When the reaction CCHCHC* + O* → CCHCC* + OH* on the Mo(110) surface is calculated with harmonic transition-state theory on RPBE//rev-vdW-DF2, the log10 k_fwd (s⁻¹ per site, unit coverages) at 200 °C is -10.6, the log10 k_fwd (s⁻¹ per site, unit coverages) at 300 °C is -6.4, the log10 k_fwd (s⁻¹ per site, unit coverages) at 400 °C is -3.5 and the log10 of the reverse rate coefficient in s⁻¹ per surface site at 300 °C, for unit coverages of the reacting species is 3.5.
When loss of the cyclo-C(CH2CH2)CHCHCHCHCH ligand from Ru(cyclo-C(CH2CH2)CHCHCHCHCH)(CH2CHCHCH2)* to the Ru(10-15) surface, leaving Ru(CH2CHCHCH2)* is calculated with harmonic transition-state theory on rev-vdW-DF2 (remark: this method missed its lab check on barriers; a bond is so stretched that an adsorbate may be little more than its pieces; the barrier may be too low, as DFT didn't follow the whole path), the log10 k_fwd (s⁻¹) at 200 °C is 10.7, the log10 k_fwd (s⁻¹) at 300 °C is 11.1 and the log10 k_fwd (s⁻¹) at 400 °C is 11.3.
When the surface reaction W(CH3)2(CH)_ads → W(CH3)2_ads + CH_ads over W(110) is calculated with harmonic transition-state theory on rev-vdW-DF2 (remark: this method missed its lab check on barriers; the saddle has no imaginary mode on a rigid slab; the barrier may be too low, as DFT didn't follow the whole path), the log10 k_fwd (s⁻¹) at 200 °C is 7.7, the log10 k_fwd (s⁻¹) at 300 °C is 8.5, the log10 k_fwd (s⁻¹) at 400 °C is 9.1 and the log10 of the reverse rate coefficient in s⁻¹ per surface site at 300 °C, for unit coverages of the reacting species is 5.3.
When the reaction Co(EtCp)2* + H* → Co(EtCp)* + EtCpH* on Al/Co-terminated CoAl(110) (EtCpH: 1-ethylcyclopentadiene) is calculated with harmonic transition-state theory on RPBE//rev-vdW-DF2 (remark: DFT didn't follow the whole path), the log10 k_fwd (s⁻¹ per site, unit coverages) at 200 °C is 0.6, the log10 k_fwd (s⁻¹ per site, unit coverages) at 300 °C is 2.8, the log10 k_fwd (s⁻¹ per site, unit coverages) at 400 °C is 4.4 and the log10 of the reverse rate coefficient in s⁻¹ per surface site at 300 °C, for unit coverages of the reacting species is -3.2.
When the elementary step Al(CH3)2Cl* + RuCl2(CO)3* → Al(CH3)2Cl2* + RuCl(CO)3* on Al-terminated RuAl(100) is calculated with harmonic transition-state theory on r2SCAN+rVV10//rev-vdW-DF2 (remark: the same calculation in rev-vdW-DF2 missed its lab check on barriers; close to its periodic image, so may depend on the cell's size; no saddle, as the path falls straight to the products), the log10 k_fwd (s⁻¹ per site, unit coverages) at 200 °C is 10.8, the log10 k_fwd (s⁻¹ per site, unit coverages) at 300 °C is 11.1, the log10 k_fwd (s⁻¹ per site, unit coverages) at 400 °C is 11.2 and the log10 of the reverse rate coefficient in s⁻¹ per surface site at 300 °C, for unit coverages of the reacting species is 6.6.
When the reaction SiClI2* → SiI2* + Cl* on Si-terminated C49-TiSi2(021) (axes a < c < b) is calculated with harmonic transition-state theory on optB88-vdW//rev-vdW-DF2 (remark: the same calculation in rev-vdW-DF2 missed its lab check on barriers; the surface itself rearranges; an adsorbate has partly split; the barrier may be far too high, as the path may not begin at the reactant's lowest pose), the log10 k_fwd (s⁻¹) at 200 °C is 5.4, the log10 k_fwd (s⁻¹) at 300 °C is 6.7 and the log10 k_fwd (s⁻¹) at 400 °C is 7.5.
We ran harmonic transition-state theory on optB88-vdW//rev-vdW-DF2 on the reaction Al(CH3)3F* → Al(CH3)3* + F* on Al-terminated Al3Ta(110) (remark: the same calculation in rev-vdW-DF2 missed its lab check on barriers; only an estimate, as no saddle converged) and found that its log10 k_fwd (s⁻¹) at 200 °C is 5.5, its log10 k_fwd (s⁻¹) at 300 °C is 6.8, its log10 k_fwd (s⁻¹) at 400 °C is 7.7 and its log10 of the reverse rate coefficient in s⁻¹ per surface site at 300 °C, for unit coverages of the reacting species is 9.6.
We ran harmonic transition-state theory on RPBE//rev-vdW-DF2 on CCCC(ads) → 2 C2(ads) on NiAl(110) with Al/Ni termination and found that its log10 k_fwd (s⁻¹) at 200 °C is 4.2, its log10 k_fwd (s⁻¹) at 300 °C is 5.7, its log10 k_fwd (s⁻¹) at 400 °C is 6.7 and its log10 of the reverse rate coefficient in s⁻¹ per surface site at 300 °C, for unit coverages of the reacting species is 1.5.
We ran harmonic transition-state theory on rev-vdW-DF2 on the elementary step CH2CHCH2O* + * → CH2CHCH2* + O* on Rh(111) (remark: this method missed its lab check on barriers) and found that its log10 k_fwd (s⁻¹) at 200 °C is 6.3, its log10 k_fwd (s⁻¹) at 300 °C is 7.6, its log10 k_fwd (s⁻¹) at 400 °C is 8.5 and its log10 of the reverse rate coefficient in s⁻¹ per surface site at 300 °C, for unit coverages of the reacting species is 0.4.
We ran harmonic transition-state theory on RPBE//rev-vdW-DF2 on the reaction Hf(HI)N* → HfN* + HI* on Hf/N-terminated HfN(100) (remark: the program warned about an electronic state; freeing the products takes more than this barrier; the saddle is mainly another motion than the bond's breaking; a reactant or product has no intact minimum) and found that its log10 k_fwd (s⁻¹) at 200 °C is 9.5, its log10 k_fwd (s⁻¹) at 300 °C is 10.0 and its log10 k_fwd (s⁻¹) at 400 °C is 10.3.
We ran harmonic transition-state theory on optB88-vdW//rev-vdW-DF2 on dissociation of adsorbed COOH into adsorbed CO2 and an adsorbed H atom on Si-terminated IrSi(011) (axes b < a < c) (remark: the same calculation in rev-vdW-DF2 missed its lab check on barriers) and found that its log10 k_fwd (s⁻¹) at 200 °C is 6.5, its log10 k_fwd (s⁻¹) at 300 °C is 7.6, its log10 k_fwd (s⁻¹) at 400 °C is 8.4 and its log10 of the reverse rate coefficient in s⁻¹ per surface site at 300 °C, for unit coverages of the reacting species is 5.1.
We ran harmonic transition-state theory on r2SCAN+rVV10//rev-vdW-DF2 on the formation of Mo(NH2)F5* and HF* from Mo(NH2)(HF)F5* on the Mo/N-terminated (001) facet of β-phase Mo2N (remark: the same calculation in rev-vdW-DF2 missed its lab check on barriers; may include the slab's own magnetism) and found that its log10 k_fwd (s⁻¹) at 200 °C is 9.6, its log10 k_fwd (s⁻¹) at 300 °C is 10.2, its log10 k_fwd (s⁻¹) at 400 °C is 10.6 and its log10 of the reverse rate coefficient in s⁻¹ per surface site at 300 °C, for unit coverages of the reacting species is 9.0.
When the reaction HCN* → CH* + N* on Ir(111) precovered with 3.9 C per nm² (1.03 nm² cell) is calculated with harmonic transition-state theory on optB88-vdW//rev-vdW-DF2 (remark: the same calculation in rev-vdW-DF2 missed its lab check on clean surfaces' barriers; the barrier may be too high, as the path starts above the reactants' lowest state; the layer rearranges into a higher form than its reference, and a lower one may exist; the search may have missed a lower arrangement of the layer), the log10 k_fwd (s⁻¹) at 200 °C is -5.2, the log10 k_fwd (s⁻¹) at 300 °C is -2.3, the log10 k_fwd (s⁻¹) at 400 °C is -0.2, the log10 of the reverse rate coefficient in s⁻¹ per surface site at 300 °C, for unit coverages of the reacting species is -2.0 and the base-10 logarithm of the reaction probability per incident gas molecule at 300 °C, if not blocked by the layer is -9.6.
When the reaction SiH2CH3* → SiHCH3* + H* on Sc/Si-terminated ScSi(010) (axes c < a < b) is calculated with harmonic transition-state theory on rev-vdW-DF2 (remark: this method missed its lab check on barriers; the program warned about an electronic state), the log10 k_fwd (s⁻¹) at 200 °C is 10.3, the log10 k_fwd (s⁻¹) at 300 °C is 10.6, the log10 k_fwd (s⁻¹) at 400 °C is 10.9 and the log10 of the reverse rate coefficient in s⁻¹ per surface site at 300 °C, for unit coverages of the reacting species is 9.6.
We ran harmonic transition-state theory on r2SCAN+rVV10//rev-vdW-DF2 on SiCl2F_ads → SiCl2_ads + F_ads on silicon-terminated tetragonal WSi2(112) (remark: the same calculation in rev-vdW-DF2 missed its lab check on barriers) and found that its log10 k_fwd (s⁻¹) at 200 °C is 2.3, its log10 k_fwd (s⁻¹) at 300 °C is 4.0, its log10 k_fwd (s⁻¹) at 400 °C is 5.3 and its log10 of the reverse rate coefficient in s⁻¹ per surface site at 300 °C, for unit coverages of the reacting species is 1.1.
We ran harmonic transition-state theory on r2SCAN+rVV10//rev-vdW-DF2 on RuCl2(CO)(a) → RuCl(CO)(a) + Cl(a) on the (110) face of CsCl-prototype RuSi terminated by both Ru and Si (remark: the same calculation in rev-vdW-DF2 missed its lab check on barriers; the saddle has no imaginary mode on a rigid slab) and found that its log10 k_fwd (s⁻¹) at 200 °C is 10.5, its log10 k_fwd (s⁻¹) at 300 °C is 11.0, its log10 k_fwd (s⁻¹) at 400 °C is 11.3 and its log10 of the reverse rate coefficient in s⁻¹ per surface site at 300 °C, for unit coverages of the reacting species is 11.3.
When the reaction C2H5* + O* → C2H4* + OH* on the Pt(111) surface is calculated with harmonic transition-state theory on optB88-vdW//rev-vdW-DF2 (remark: the same calculation in rev-vdW-DF2 missed its lab check on barriers), the log10 k_fwd (s⁻¹ per site, unit coverages) at 200 °C is -0.4, the log10 k_fwd (s⁻¹ per site, unit coverages) at 300 °C is 1.8, the log10 k_fwd (s⁻¹ per site, unit coverages) at 400 °C is 3.3 and the log10 of the reverse rate coefficient in s⁻¹ per surface site at 300 °C, for unit coverages of the reacting species is 0.6.
We ran harmonic transition-state theory on rev-vdW-DF2 on SiHCH3* → CH3* + SiH* on Si-terminated CoSi2(111) (remark: this method missed its lab check on barriers) and found that its log10 k_fwd (s⁻¹) at 200 °C is -1.6, its log10 k_fwd (s⁻¹) at 300 °C is 0.8, its log10 k_fwd (s⁻¹) at 400 °C is 2.6 and its log10 of the reverse rate coefficient in s⁻¹ per surface site at 300 °C, for unit coverages of the reacting species is 2.1.
We ran harmonic transition-state theory on rev-vdW-DF2 on the reaction AlH(CH3)2Cl* → AlH(CH3)Cl* + CH3* on Al-terminated γ-TiAl(110) (remark: this method missed its lab check on barriers; a bond is so stretched that an adsorbate may be little more than its pieces; a lower path, on which other bonds change too, may exist; further bonds break past the saddle) and found that its log10 k_fwd (s⁻¹) at 200 °C is 9.3, its log10 k_fwd (s⁻¹) at 300 °C is 9.9 and its log10 k_fwd (s⁻¹) at 400 °C is 10.3.
We ran harmonic transition-state theory on optB88-vdW//rev-vdW-DF2 on surface decomposition of SiHF3* to SiF3* + H* on the Si termination of Mo5Si3(110) (remark: the same calculation in rev-vdW-DF2 missed its lab check on barriers; the saddle is mainly another motion than the bond's breaking) and found that its log10 k_fwd (s⁻¹) at 200 °C is 9.9, its log10 k_fwd (s⁻¹) at 300 °C is 10.2, its log10 k_fwd (s⁻¹) at 400 °C is 10.4, its log10 of the reverse rate coefficient in s⁻¹ per surface site at 300 °C, for unit coverages of the reacting species is 2.4 and its log10 of the reactive sticking coefficient at 300 °C is -2.5.
We ran harmonic transition-state theory on r2SCAN+rVV10//rev-vdW-DF2 on the reaction CF3* → CF2* + F* on Co(0001) (remark: the same calculation in rev-vdW-DF2 missed its lab check on barriers) and found that its log10 k_fwd (s⁻¹) at 200 °C is 11.0, its log10 k_fwd (s⁻¹) at 300 °C is 11.3, its log10 k_fwd (s⁻¹) at 400 °C is 11.6 and its log10 of the reverse rate coefficient in s⁻¹ per surface site at 300 °C, for unit coverages of the reacting species is 3.2.
When surface decomposition of SiBrCl* to SiBr* + Cl* on the Si termination of TaSi2(10-12) is calculated with harmonic transition-state theory on r2SCAN+rVV10//rev-vdW-DF2 (remark: the same calculation in rev-vdW-DF2 missed its lab check on barriers; the saddle is mainly another motion than the bond's breaking), the log10 k_fwd (s⁻¹) at 200 °C is 9.3, the log10 k_fwd (s⁻¹) at 300 °C is 9.8, the log10 k_fwd (s⁻¹) at 400 °C is 10.1 and the log10 of the reverse rate coefficient in s⁻¹ per surface site at 300 °C, for unit coverages of the reacting species is 2.7.
When the elementary step CCN* → C2* + N* at the Ni/Si-terminated (111) surface of NiSi is calculated with harmonic transition-state theory on rev-vdW-DF2 (remark: this method missed its lab check on barriers), the log10 k_fwd (s⁻¹) at 200 °C is -3.8, the log10 k_fwd (s⁻¹) at 300 °C is -0.7, the log10 k_fwd (s⁻¹) at 400 °C is 1.5 and the log10 of the reverse rate coefficient in s⁻¹ per surface site at 300 °C, for unit coverages of the reacting species is 1.5.
We ran harmonic transition-state theory on optB88-vdW//rev-vdW-DF2 on Ta(HF)(NH)F3* → Ta(NH)F3* + HF* on the N-terminated ε-TaN(10-11) surface (remark: the same calculation in rev-vdW-DF2 missed its lab check on barriers; a reactant or product has no intact minimum) and found that its log10 k_fwd (s⁻¹) at 200 °C is 5.3, its log10 k_fwd (s⁻¹) at 300 °C is 6.6 and its log10 k_fwd (s⁻¹) at 400 °C is 7.6.
We ran harmonic transition-state theory on optB88-vdW//rev-vdW-DF2 on the reaction CH3NH* → CH2NH* + H* on Si-terminated NbSi2(10-12) (remark: the same calculation in rev-vdW-DF2 missed its lab check on barriers) and found that its log10 k_fwd (s⁻¹) at 200 °C is -1.1, its log10 k_fwd (s⁻¹) at 300 °C is 1.3, its log10 k_fwd (s⁻¹) at 400 °C is 3.0 and its log10 of the reverse rate coefficient in s⁻¹ per surface site at 300 °C, for unit coverages of the reacting species is 5.2.
When Al(CH3CH(CH2)CH3)Cl* decomposition to Al(CH3CH(CH2)CH3)* + Cl* on the aluminum-terminated (110) surface of Al3Ti is calculated with harmonic transition-state theory on RPBE//rev-vdW-DF2, the log10 k_fwd (s⁻¹) at 200 °C is 10.0, the log10 k_fwd (s⁻¹) at 300 °C is 10.5, the log10 k_fwd (s⁻¹) at 400 °C is 10.8 and the log10 of the reverse rate coefficient in s⁻¹ per surface site at 300 °C, for unit coverages of the reacting species is 12.0.
When SiHN(CH3)2* dissociation to N(CH3)2* + SiH* on Si-terminated MoSi2(112) (tetragonal phase) is calculated with harmonic transition-state theory on RPBE//rev-vdW-DF2 (remark: the surface itself rearranges), the log10 k_fwd (s⁻¹) at 200 °C is 13.0, the log10 k_fwd (s⁻¹) at 300 °C is 13.1, the log10 k_fwd (s⁻¹) at 400 °C is 13.1 and the log10 of the reverse rate coefficient in s⁻¹ per surface site at 300 °C, for unit coverages of the reacting species is 9.7.